We ran a constant relaxation time in r2SCAN with spin-orbit coupling on InTiTaO6 (P42nm) (temperature: 300, doping: 19) and found that its Seebeck coefficient at 300 K and an electron concentration of 10¹⁹ cm⁻³ in the constant relaxation time approximation is -360 μV K⁻¹ and its CRTA Seebeck coefficient α at n_h = 10¹⁹ cm⁻³ and T = 300 K is 374 μV K⁻¹.
When Au3NbTe4 (P-43m) (temperature: 300, bands: hse06, doping: 19) is calculated with Boltzmann transport at a constant relaxation time (r2SCAN's bands fitted to HSE06's, with spin-orbit coupling), the Seebeck coefficient at 300 K and an electron concentration of 10¹⁹ cm⁻³ in the constant relaxation time approximation is -532 μV K⁻¹, the m*_cond (10¹⁹ electrons/cm³, 300 K) is 1.69 m0, the n-type complexity factor N_v*K* at 300 K and n = 10¹⁹ cm⁻³ is 7.1, the n-type PF_max (300 K, τ = 10 fs) is 32.9 μW/(cm K²), the maximum n-type power factor along the best axis at 300 K (τ = 10 fs) is 32.9 μW/(cm K²) and the n-type power factor anisotropy at 300 K (best-axis peak over worst-axis value at the same doping) is 1.0.
When ordered PdI0.5Cl1.5 (P1) (temperature: 300, bands: hse06, doping: 19) is calculated with Boltzmann transport at a constant relaxation time (r2SCAN's bands fitted to HSE06's, with spin-orbit coupling), the Seebeck coefficient at 300 K and an electron concentration of 10¹⁹ cm⁻³ in the constant relaxation time approximation is -253 μV K⁻¹, the m*_cond (10¹⁹ electrons/cm³, 300 K) is 0.58 m0, the n-type complexity factor N_v*K* at 300 K and n = 10¹⁹ cm⁻³ is 1.3, the n-type PF_max (300 K, τ = 10 fs) is 5.5 μW/(cm K²), the maximum n-type power factor along the best axis at 300 K (τ = 10 fs) is 8.1 μW/(cm K²) and the n-type power factor anisotropy at 300 K (best-axis peak over worst-axis value at the same doping) is 2.7.
When Hf2SnN4 (Fd-3m) (temperature: 300, bands: hse06, doping: 19) is calculated with Boltzmann transport at a constant relaxation time (r2SCAN's bands fitted to HSE06's, with spin-orbit coupling), the Seebeck coefficient at 300 K and an electron concentration of 10¹⁹ cm⁻³ in the constant relaxation time approximation is -100 μV K⁻¹, the m*_cond (10¹⁹ electrons/cm³, 300 K) is 0.19 m0, the n-type complexity factor N_v*K* at 300 K and n = 10¹⁹ cm⁻³ is 0.8, the n-type PF_max (300 K, τ = 10 fs) is 1.6 μW/(cm K²), the maximum n-type power factor along the best axis at 300 K (τ = 10 fs) is 1.6 μW/(cm K²) and the n-type power factor anisotropy at 300 K (best-axis peak over worst-axis value at the same doping) is 1.0.